Simulation summary

* Ir2B3 [P63/mmc]: DFT (r2SCAN) 5d-projected local density of states at the Fermi level per eV per iridium atom 0.31, 2p-projected local density of states at the Fermi level per eV per boron atom 0.10
* Ca2Ni4SnSb3 [P-4m2]: DFT (r2SCAN) formation enthalpy -0.53 eV/atom